According to PBE, GdPtZn (space group Pnma, No. 62) has a volume of 20.2 Å³/atom.